Relaxed structures from a DFT study of S on C's site next to interstitial H in C (Fd-3m)

They can include metastable forms and reference structures, such as a clean host or a free molecule. Learned potentials proposed many of the starting structures, and made any amorphous part.

A periodic cell (C215HS, net moment 1 μB), relaxed in HSE06:
217
Lattice="0 0 10.6793 0 -10.6793 0 10.6793 0 0" pbc="T T T"
C 4.075 -6.847 0.243
C 0.441 -10.24 0.44
C 4.008 -10.244 0.434
C 7.575 -10.243 0.44
C 2.223 -8.474 0.428
C 5.817 -8.493 0.419
C 9.344 -8.458 0.44
C 0.439 -6.677 0.441
C 7.568 -6.676 0.437
C 9.345 -4.894 0.443
C 2.176 -4.839 0.388
C 0.441 -3.106 0.448
C 7.565 -3.115 0.446
C 2.225 -1.333 0.444
C 5.791 -1.333 0.444
C 9.345 -1.337 0.444
C 5.773 -4.905 0.454
C 4.006 -3.104 0.454
C 3.112 -9.357 1.323
C 6.69 -9.359 1.325
C 10.226 -9.354 1.332
C 1.304 -7.589 1.331
C 4.929 -7.623 1.272
C 8.455 -7.565 1.33
C 6.68 -5.782 1.33
C 10.233 -5.784 1.333
C 1.329 -3.993 1.338
C 8.457 -4.002 1.335
C 3.115 -2.214 1.34
C 6.689 -2.21 1.339
C 10.233 -2.221 1.335
C 1.332 -0.446 1.333
C 4.899 -0.444 1.332
C 8.46 -0.447 1.333
S 3.303 -5.82 1.369
C 4.917 -3.95 1.366
H 4.001 -6.577 2.125
C 2.222 -10.238 2.222
C 5.79 -10.235 2.22
C 9.342 -10.237 2.222
C 0.427 -8.473 2.22
C 4 -8.474 2.205
C 7.566 -8.455 2.218
C 5.801 -6.66 2.209
C 9.342 -6.674 2.223
C 0.439 -4.892 2.226
C 7.568 -4.888 2.225
C 2.224 -3.091 2.239
C 5.813 -3.077 2.236
C 9.345 -3.111 2.225
C 0.442 -1.33 2.226
C 4.008 -1.326 2.228
C 7.574 -1.327 2.224
C 2.101 -6.754 2.302
C 4.075 -4.694 2.395
C 1.329 -9.352 3.115
C 4.894 -9.344 3.107
C 8.454 -9.343 3.111
C 3.086 -7.589 3.137
C 6.675 -7.558 3.107
C 10.227 -7.566 3.115
C 1.304 -5.782 3.138
C 8.455 -5.781 3.114
C 6.69 -3.989 3.123
C 10.233 -4 3.116
C 1.331 -2.212 3.119
C 4.903 -2.2 3.129
C 8.46 -2.219 3.116
C 3.115 -0.44 3.116
C 6.68 -0.439 3.114
C 10.232 -0.443 3.114
C 4.929 -5.724 3.172
C 3.115 -3.921 3.189
C 0.442 -10.236 4.004
C 4.005 -10.232 4.004
C 7.566 -10.229 4.002
C 2.217 -8.473 4.022
C 9.342 -8.454 4.003
C 5.782 -8.447 3.996
C 0.427 -6.671 4.022
C 4 -6.656 4.022
C 7.566 -6.669 4.003
C 2.223 -4.879 4.023
C 5.817 -4.87 4.042
C 9.344 -4.891 4.006
C 0.444 -3.11 4.007
C 7.574 -3.105 4.009
C 2.224 -1.325 4.011
C 5.791 -1.322 4.01
C 9.346 -1.331 4.005
C 4.006 -3.061 4.054
C 3.113 -9.351 4.9
C 6.675 -9.34 4.888
C 10.233 -9.344 4.892
C 1.329 -7.566 4.901
C 4.894 -7.558 4.893
C 8.454 -7.563 4.891
C 3.112 -5.774 4.905
C 6.69 -5.776 4.908
C 10.226 -5.783 4.903
C 1.331 -3.998 4.904
C 4.903 -3.983 4.918
C 8.459 -4 4.898
C 3.117 -2.196 4.92
C 6.68 -2.217 4.898
C 10.235 -2.222 4.896
C 1.333 -0.442 4.896
C 4.898 -0.437 4.897
C 8.456 -0.442 4.893
C 2.225 -10.237 5.786
C 5.788 -10.231 5.78
C 9.345 -10.234 5.782
C 0.442 -8.456 5.784
C 4.005 -8.455 5.78
C 7.566 -8.453 5.778
C 2.222 -6.673 5.786
C 5.79 -6.671 5.783
C 9.342 -6.673 5.785
C 0.441 -4.892 5.789
C 4.008 -4.885 5.792
C 7.575 -4.892 5.792
C 2.225 -3.106 5.793
C 5.792 -3.104 5.796
C 9.347 -3.112 5.787
C 0.445 -1.334 5.785
C 4.006 -1.322 5.795
C 7.568 -1.332 5.785
C 1.333 -9.347 6.67
C 4.898 -9.348 6.665
C 8.456 -9.345 6.67
C 3.115 -7.567 6.668
C 6.68 -7.566 6.667
C 10.232 -7.566 6.671
C 1.332 -5.784 6.674
C 4.899 -5.783 6.672
C 8.46 -5.784 6.675
C 3.116 -4 6.678
C 6.681 -4.001 6.678
C 10.234 -4.003 6.677
C 1.334 -2.223 6.678
C 4.899 -2.219 6.68
C 8.457 -2.224 6.676
C 3.116 -0.446 6.674
C 6.678 -0.444 6.672
C 10.235 -0.445 6.673
C 4.006 -10.247 7.55
C 5.791 -8.461 7.55
C 0.445 -10.237 7.562
C 7.568 -10.236 7.559
C 2.224 -8.463 7.552
C 9.346 -8.456 7.559
C 0.442 -6.677 7.558
C 4.008 -6.68 7.554
C 7.574 -6.676 7.555
C 2.225 -4.895 7.561
C 5.79 -4.895 7.561
C 9.345 -4.895 7.565
C 0.445 -3.115 7.565
C 4.007 -3.113 7.565
C 7.568 -3.115 7.567
C 2.226 -1.334 7.562
C 5.789 -1.336 7.564
C 9.347 -1.336 7.564
C 3.117 -9.372 8.424
C 6.68 -9.35 8.445
C 10.235 -9.348 8.45
C 1.331 -7.571 8.44
C 4.903 -7.581 8.428
C 8.46 -7.568 8.447
C 3.115 -5.791 8.442
C 6.689 -5.79 8.438
C 10.233 -5.786 8.449
C 3.116 -2.221 8.449
C 4.899 -0.452 8.447
C 1.337 -4.005 8.451
C 4.897 -4.007 8.452
C 8.456 -4.006 8.456
C 6.677 -2.227 8.455
C 10.235 -2.227 8.455
C 1.334 -0.45 8.451
C 8.457 -0.448 8.452
C 2.225 -10.244 9.334
C 5.792 -10.248 9.332
C 9.347 -10.238 9.34
C 0.444 -8.459 9.338
C 4.006 -8.505 9.289
C 7.574 -8.46 9.333
C 2.224 -6.691 9.319
C 5.812 -6.687 9.305
C 9.345 -6.676 9.339
C 0.441 -4.899 9.334
C 4.006 -4.905 9.332
C 7.565 -4.898 9.343
C 2.23 -3.105 9.333
C 5.784 -3.118 9.346
C 9.346 -3.117 9.345
C 0.445 -1.337 9.343
C 4.007 -1.337 9.341
C 7.568 -1.339 9.343
C 3.115 -7.641 10.149
C 1.331 -9.355 10.226
C 4.903 -9.369 10.211
C 8.459 -9.349 10.228
C 6.69 -7.575 10.217
C 10.233 -7.567 10.228
C 1.329 -5.79 10.221
C 4.917 -5.818 10.178
C 8.457 -5.786 10.23
C 3.118 -3.994 10.222
C 6.67 -4.009 10.237
C 10.236 -4.006 10.234
C 1.337 -2.223 10.233
C 4.897 -2.224 10.235
C 8.456 -2.228 10.234
C 3.116 -0.45 10.228
C 6.681 -0.45 10.229
C 10.234 -0.449 10.231
